Computed values

1. monoclinic HfO2 (space group P21/c), In on Hf's site next to a vacancy of O, on the O site with 3 Hf neighbours at a mean 2.08 Å, net spin 1 μB at charge 0 and 0 μB at charge -1: HISS (remark: one charge is never the lowest (negative U); such values missed their lab check) vertical optical emission energy, conduction band to defect, charge 0 before capture 1.00 eV, vertical photoionization energy for electron emission from charge state -1 4.21 eV